Calculations on Sr2(C2HO4)2(C2O4)·2H2O (P2_1/c, No. 14) with r2SCAN+rVV10 yield a mean Bader charge (Sr) of 1.71 e, a mean Bader charge (H) of 0.65 e, a mean Bader charge (C) of 1.75 e and a mean Bader charge (O) of -1.27 e.
With r²SCAN, we obtain for V2FeRh (P4/mmm) a mean Bader charge (V) of 0.95 e, a mean Bader charge (Fe) of -0.73 e and a mean Bader charge (Rh) of -1.17 e.
Calculations on AsZn (P-1, No. 2) with r²SCAN yield a mean Bader charge (Zn) of 0.55 e and a mean Bader charge (As) of -0.55 e.
Calculations on CoCrIrV (Pmmm, No. 47) with r²SCAN yield a mean Bader charge (V) of 1.12 e, a mean Bader charge (Cr) of 0.74 e, a mean Bader charge (Co) of -0.32 e and a mean Bader charge (Ir) of -1.55 e.
With r2SCAN+U, we obtain for YCo2CmO6 (Pmc2_1, No. 26) a mean Bader charge (Y) of 2.25 e, a mean Bader charge (Co) of 1.53 e, a mean Bader charge (Cm) of 2.13 e and a mean Bader charge (O) of -1.24 e.
With r2SCAN+U, we obtain for CoO6TeZn (P-31c, No. 163) a mean Bader charge (Zn) of 1.47 e, a mean Bader charge (Co) of 1.70 e, a mean Bader charge (Te) of 3.42 e and a mean Bader charge (O) of -1.10 e.
Calculations on LaPt2Sr (Amm2, No. 38) with r²SCAN yield a mean Bader charge (Sr) of 1.34 e, a mean Bader charge (La) of 1.54 e and a mean Bader charge (Pt) of -1.44 e.
Calculations on Rh5Al2Si (Pbam) with r²SCAN yield a mean Bader charge (Rh) of -1.04 e, a mean Bader charge (Al) of 2.09 e and a mean Bader charge (Si) of 1.02 e.
With r²SCAN, we obtain for AuCa5In4 (P4/mmm, No. 123) a mean Bader charge (Ca) of 1.32 e, a mean Bader charge (Au) of -1.57 e and a mean Bader charge (In) of -1.26 e.
With r2SCAN+rVV10, we obtain for Cs2CePd3S6 (Fmmm) a mean Bader charge (Cs) of 0.83 e, a mean Bader charge (Ce) of 1.90 e, a mean Bader charge (Pd) of 0.29 e and a mean Bader charge (S) of -0.74 e.
With r2SCAN+rVV10, we obtain for Po2RbTi (C2/c, No. 15) a mean Bader charge (Rb) of 0.80 e, a mean Bader charge (Ti) of 1.28 e and a mean Bader charge (Po) of -1.04 e.
Calculations on YbPdGe2 (Immm) with r²SCAN yield a mean Bader charge (Yb) of 1.46 e, a mean Bader charge (Pd) of -0.87 e and a mean Bader charge (Ge) of -0.29 e.
Calculations on Co2Mn3Cr(PO4)6 (P1) with r2SCAN+U yield a mean Bader charge (Co) of 1.52 e, a mean Bader charge (Mn) of 2.09 e, a mean Bader charge (Cr) of 2.02 e, a mean Bader charge (P) of 3.90 e and a mean Bader charge (O) of -1.45 e.
Calculations on Al4MgSc5 (P4/mmm, No. 123) with r²SCAN yield a mean Bader charge (Sc) of 1.23 e and a mean Bader charge (Al) of -1.48 e.
Calculations on MgZr4Co5 (P4/mmm) with r²SCAN yield a mean Bader charge (Mg) of 1.54 e, a mean Bader charge (Zr) of 1.35 e and a mean Bader charge (Co) of -1.39 e.
Calculations on Hf2Pd2Sn (P4/mbm, No. 127) with r²SCAN yield a mean Bader charge (Hf) of 1.70 e, a mean Bader charge (Pd) of -1.50 e and a mean Bader charge (Sn) of -0.38 e.
With r²SCAN, we obtain for AuCa6Ir (P-31c, No. 163) a mean Bader charge (Ca) of 1.09 e, a mean Bader charge (Ir) of -3.71 e and a mean Bader charge (Au) of -2.82 e.
Calculations on Fe3PdTi4 (P4/mmm, No. 123) with r²SCAN yield a mean Bader charge (Ti) of 1.26 e, a mean Bader charge (Fe) of -1.13 e and a mean Bader charge (Pd) of -1.66 e.
With r²SCAN, we obtain for AgTi3 (Pm-3n, No. 223) a mean Bader charge (Ti) of 0.68 e and a mean Bader charge (Ag) of -2.03 e.
Calculations on K2Pt(H2O2)(CN)4 (C2/c, No. 15) with r²SCAN yield a mean Bader charge (K) of 0.90 e, a mean Bader charge (Pt) of 0.65 e, a mean Bader charge (C) of 0.87 e, a mean Bader charge (O) of -0.65 e, a mean Bader charge (N) of -1.47 e and a mean Bader charge (H) of 0.62 e.
Calculations on As3Ir4La2Zn (P-4m2, No. 115) with r²SCAN yield a mean Bader charge (La) of 1.62 e, a mean Bader charge (Ir) of -0.82 e, a mean Bader charge (Zn) of 0.38 e and a mean Bader charge (As) of -0.12 e.
With r2SCAN+rVV10, we obtain for C18H20N2S2 (P-1, No. 2) a mean Bader charge (C) of 0.07 e, a mean Bader charge (H) of 0.05 e, a mean Bader charge (N) of -1.25 e and a mean Bader charge (S) of 0.05 e.
With r2SCAN+rVV10, we obtain for Ca3Cl8Pb (R-3m, No. 166) a mean Bader charge (Ca) of 1.61 e, a mean Bader charge (Pb) of 1.33 e and a mean Bader charge (Cl) of -0.77 e.
With r²SCAN, we obtain for C2EuN2S2 (C2/c, No. 15) a mean Bader charge (Eu) of 1.64 e, a mean Bader charge (C) of 0.53 e, a mean Bader charge (N) of -1.48 e and a mean Bader charge (S) of 0.13 e.